DFT results

Compound, Space group, System, Theory, Remark, Surface energy [J/m2], experiment
(010)-oriented orthorhombic HfWO4 surface, Cmmm, 13.9 Å thick, PBEsol, -, 0.95, -
(101)-oriented tetragonal Zr2Al surface, I4/mcm, 4.2 Å thick, LDA, doubtful: it includes the strain energy of another functional's geometry, 1.90, -
(001)-oriented FeB-type titanium monosilicide surface, Pnma, 5.0 Å thick, CHGNet 0.3.0 (machine-learned potential), -, 1.51, -
(100)-oriented tetragonal CaMnSi surface, P4/nmm, 3.9 Å thick, PBE, -, 1.16, -
(110)-oriented zinc-blende cadmium oxide surface, -, 7.3 Å thick, PET-OMAD-S (machine-learned potential), -, 0.82, "CdO (Fm-3m): mean surface energy 0.5 J/m² (rough surface enthalpy from heat of dissolution of powder, heat of solution calorimetry)"
(11-20)-oriented trigonal Pb2SnS2Se surface, P3m1, 6.4 Å thick, WC, doubtful: it includes the strain energy of another functional's geometry, 0.57, -
(10-10)-oriented hexagonal niobium monocarbide surface, P63/mmc, 8.0 Å thick, PBE, doubtful: it includes the strain energy of another functional's geometry, 2.49, NbC (Fm-3m): mean surface energy 2.35 J/m²
InAlGa2P4, Cm, "(010) surface, 7.9 Å film", SevenNet-l3i5 (machine-learned potential), -, 0.64, -
(11-20)-oriented β-molybdenum diboride surface, -, 7.5 Å thick, PET-OMat-S (machine-learned potential), -, 3.05, -
β-Ga2O3, C2/m, "(100) surface, 6.0 Å film", PBEsol, -, 0.56, -
(110)-oriented cubic AgSe surface, F-43m, 8.3 Å thick, PBEsol, -, 0.35, -
TiS, P-6m2, "(11-20) surface, 8.2 Å film", optB88-vdW, doubtful: it includes the strain energy of another functional's geometry, 1.85, -
(10-10)-oriented trigonal CoAu3Cu2Sn6 surface, P-3m1, 10.8 Å thick, r2SCAN, doubtful: it includes the strain energy of another functional's geometry, 0.80, -
(100)-oriented orthorhombic CrCS surface, Pmn21, 4.3 Å thick, PBE, doubtful: it includes the strain energy of another functional's geometry, 0.65, -
(010)-oriented marcasite-type ruthenium ditelluride surface, Pnnm, 12.8 Å thick, PBEsol, -, 1.17, -
(001)-oriented MnP-type nickel germanide surface, -, 11.7 Å thick, PBE, -, 1.37, -
(100)-oriented orthorhombic In2NAs surface, Pmn21, 3.9 Å thick, PET-OMat-S+D3(BJ) (machine-learned potential), -, 0.55, -
TaW, Cmmm, "(100) surface, 11.1 Å film", LDA, -, 3.94, -
Zn5SSe2Te2, R3m, "(11-20) surface, 6.2 Å film", SevenNet-0 (machine-learned potential), -, 0.25, -
(110)-oriented indium phosphide surface, -, 8.4 Å thick, PET-OMat-S (machine-learned potential), -, 0.57, "surface energy 0.86 J/m² (single crystal, (110) face, indentation bend fracture)"
(110)-oriented B2 HfCo surface, -, 4.4 Å thick, PET-OMat-S (machine-learned potential), -, 1.51, -
(11-20)-oriented rhombohedral Ag2In surface, R-3m, 6.3 Å thick, PBE, -, 0.52, -
(001)-oriented rock-salt indium monotelluride surface, -, 9.2 Å thick, PET-OMAD-S (machine-learned potential), -, 0.23, -
FeSb2, Pnnm, "(001) surface, 7.8 Å film", PET-OMat-S (machine-learned potential), -, 0.93, -